DFT results

Q: What does DFT-r2SCAN give for Ag₄Ca₂F₉ in C2/c?
A: The magnetisation is 0.053 T and the spin polarisation at Fermi level is -100 %.